amorphous HfO2 on amorphous In2O3, O atom (bonded to 2 In at 2.06 to 2.32 Å and 1 Hf at 2.21 Å; 2.3 Å from the defect's centre; 1.2 Å into the amorphous In2O3 from the interface) at an O vacancy with 2 N in place of 2 O beside it (charge +2; 0.6 Å into the amorphous In2O3 from the interface) in a stack | PBEsol ΔSCF on HSE06 geometries (remark: atoms' shifts narrowly missed their lab check; one small model of the interface; includes a wider rearrangement of the stack) | XPS binding-energy shift of O 1s from the same atom's defect-free value: -0.08 eV | initial-state term of ΔE$_B$(O 1s) relative to the same atom in the defect-free model: -0.03 eV | core-hole screening contribution to the O 1s shift with respect to the same atom in the absence of the defect: -0.05 eV
gas-phase addition Mo((CH3)3CN)2(N(CH3)2)2 + SiH4 → MoH(SiH3NC(CH3)3)((CH3)3CN)(N(CH3)2)2 | ωB97X-D3(BJ) | Mo Hirshfeld charge (product): 0.73 e | Si Hirshfeld charge (product): 0.22 e
amorphous mixed oxide of indium, gallium and zinc in the atomic proportions 3:2:1, In atom (bonded to 5 O and 1 H; to 6 O without the defect; 2.02 Å from the defect) at an O vacancy holding one H (charge +1; as H on metal; the missing O was bonded to 1 In, 2 Ga and 1 Zn; nearest metals Ga at 1.9 Å, In at 2.4 Å, Zn at 2.5 Å, Ga at 2.6 Å and Ga at 3.5 Å) | LAK on r2SCAN geometries (remark: such values missed their lab check, which had only other elements; a learned potential made the glass) | C_Q(¹¹⁵In): 249 MHz
reaction NiCp(NO)* → Ni(cyclo[CCHCHCHCH])(NO)* + H* on Ni-terminated δ-Ni2Si(100) (axes b < a < c) precovered with 13.4 Si per nm², slab area 1.05 × 10⁻¹⁴ cm² per cell | r2SCAN+rVV10//rev-vdW-DF2 (remark: the same calculation in rev-vdW-DF2 missed its lab check on clean surfaces' barriers; the surface itself rearranges) | apparent activation energy relative to the gas-phase reactant: -1.39 eV
α-Al$_2$O$_3$, complex formed by a Cu interstitial and a Ga-on-Al substitution, charge +2, spin 1/2, about C1 symmetry, nucleus: O with 4 Al at 1.89 to 2.10 Å and 1 Cu at 2.00 Å, 2.0 Å from the atom with the most spin | DD-PBE0 on HSE06 geometries | isotropic hyperfine parameter a for ¹⁷O: -17.7 MHz | axial component of the ¹⁷O hyperfine tensor, (A∥ − A$_{iso}$)/2: -7.92 MHz | ¹⁷O quadrupolar coupling constant C$_Q$: 1.91 MHz | Voronoi spin population of the atom: 0.036 electrons
diamond-cubic Ge (Fd-3m, #227), Sb–vacancy pair (E center), minimum-energy configuration at every charge state | r2SCAN meta-GGA (remark: the spin is unsure) | (-1/-2) thermodynamic transition level above the valence band edge: 0.28 eV | pressure coefficient of the (-1/-2) transition level relative to the valence band maximum: -1 meV/GPa | ∂(E$_{CBM}$ − ε(-1/-2))/∂P: 47 meV/GPa
HfO$_2$ (Pca2$_1$, #29), complex formed by a H interstitial and a La-on-Hf substitution, charge -2, C1 symmetry, local vibrational mode: the 2nd highest of 3 | r2SCAN meta-GGA | harmonic frequency ω: 1185 cm-1 | harmonic wavenumber with deuterium substituted for the hydrogen atom of the defect: 869 cm-1 | harmonic wavenumber after ¹⁶O → ¹⁸O isotopic substitution of one oxygen atom 2.27 Å from the defect's hydrogen: 1183 cm-1
amorphous InGaZnO$_4$ with 6.9 OH/nm², band of the antisymmetric C-H stretch of CH2 bonded to C and N (2 modes per cell) at the reacting site before the step O-H* + O-SiH2(NEt2)* → (O)2SiH2* + HNEt2 (earlier: SiH2(NEt2)2 binds at O-H and loses NEt2 as HNEt2), computational cell 1.2 nm² in area | rev-vdW-DF2 (remark: not checked against measurements; one small patch, and a learned potential made the glass) | IR intensity per cell with the field normal to the surface: 1.1 km/mol